DFT results

a-InGaZnO₄ model prepared by cooling at 270 K/ps, In atom (bonded to 6 O; 3.77 Å from the defect) at interstitial H (charge -1; as H on metal; nearest metals Zn at 1.6 Å, Ga at 2.4 Å, Ga at 2.6 Å, Zn at 3.3 Å and Zn at 3.4 Å) by LAK on r2SCAN geometries (remark: such values missed their lab check, which had only other elements; a learned potential made the glass; usually not the lowest form at this charge; includes a lasting rearrangement of the glass) => QCC C_Q for In-115 168 MHz